Cd2SeTe (space group I-42d), at 1 GPa / WC / volume: 30.2 Å³ per atom
Ru3Ge2 (space group P-3m1) / optB88-vdW / volume: 15.6 Å³ per atom
PbMnF6 (space group R-3) / DFT (PBEsol) / volume: 15.3 Å³ per atom
W2IrPt (space group P4/mmm) / HSE06 hybrid DFT / volume: 14.9 Å³ per atom
Ga2CuAsS2 (space group I-4m2), +2% uniaxial strain along [100] / HISS / volume: 20.1 Å³ per atom
Zn3In2Ca (space group P4/mmm) / r2SCAN+SOC / volume: 21.3 Å³ per atom
PbAl2Co2Si (space group Imma) / r2SCAN+rVV10 / volume: 15.3 Å³ per atom
Al2GaInP2Sb2 (space group Pm) / PET-MAD-S 1.6 (machine-learned potential) / volume: 25.9 Å³ per atom
GeSi5C6 (space group Pmm2) / HISS / volume: 10.4 Å³ per atom
Ga2Tl2STe3 (space group P3m1) / rVV10 / volume: 32.7 Å³ per atom
CuLa2LiO2S2 (space group P-4m2) / SevenNet-0 (machine-learned potential) / volume: 17.3 Å³ per atom
InAu2Mg3 (space group P4/mmm) / DFT-LDA / volume: 18.2 Å³ per atom
Sn4STe3 (space group R-3m), -1% uniaxial strain along [11-20] / PET-OMAD-S (machine-learned potential) / volume: 28.9 Å³ per atom
Hf2CoZnGe2 (space group P3m1) / DFT (PBEsol) / volume: 15.7 Å³ per atom
MgPt2In (space group P4/mmm) / DFT (PBEsol) / volume: 16.3 Å³ per atom
Zr6Ni2ON (space group C2/m) / r2SCAN+rVV10 / volume: 16.0 Å³ per atom
PdAuTi6 (space group Pm-3) / EAM (force field) / volume: 18.0 Å³ per atom
Al4Pt (space group R-3m) / EAM (force field) (remark: doubtful: it relaxed to a cell whose proportions differ from the given one's by over 8%) / volume: 15.8 Å³ per atom
ZnMg2O3 (space group Immm), at 8 GPa / PET-OMat-S (machine-learned potential) / volume: 9.4 Å³ per atom
Be5Se2Te3 (space group I-4m2), at 12 GPa / DFT-LDA / volume: 17.0 Å³ per atom
Ga3Tl3SeS2Te3 (space group P1), at 1 GPa / DFT-LDA / volume: 25.2 Å³ per atom
Sn2AuSb (space group C2/m) / HSE06 hybrid DFT / volume: 25.7 Å³ per atom
Pb5S2Se2Te (space group R3m) / r2SCAN+rVV10 / volume: 28.8 Å³ per atom
SrO3 (space group Aea2), at 15 GPa / MACE-MPA-0+D3(BJ) (machine-learned potential) / volume: 12.3 Å³ per atom